Formula & Space group & Method & Average nearest-neighbor distance around P (CN = 4) [Å] & Average nearest-neighbor distance around N (CN = 4) [Å] \\
\hline
Ga5PN3As & Cm & DFT-PBE & 2.325 & 2.041 \\